Simulation summary

Formula; Symmetry; System; Theory; Remark; Result
hexagonal BaNi2Si; P63/mmc, No. 194; -; DFT (r2SCAN); -; compression modulus 81 GPa
triclinic MnTiF6; P-1, No. 2; (010) in-plane biaxial strain of -3%, no out-of-plane cell relaxation; HSE12s; doubtful; conduction-band effective mass 6.41 m₀